Calculated properties

BSE on r2SCAN gives orthorhombic nitryl fluoride (Fmm2) a linear dichroism of the F K edge of 11.25 Mb and a depth of the F K edge's first peak under the conduction band by the Bethe-Salpeter equation of 6.4 eV.